Computed values

According to HSE06, Rb5Fe3Cl12 (space group No. 42) has a band gap by HSE06 of 1.82 eV.

According to HSE06, KMn4AsS3 (space group No. 38) has a band gap by HSE06 of 2.27 eV.

According to HSE06, VReCl6 (space group No. 157) has a band gap by HSE06 of 1.53 eV.

At the HSE06 level, KCuMnF6 (space group No. 139) shows a band gap by HSE06 of 1.22 eV.